Simulation summary

In(NH3)F3 [Aem2] / HSE06 / theoretical energy band gap 6.3 eV
NpSrLi2Br8 [P-1] / r2SCAN+U / cell volume per atom 34 A^3/atom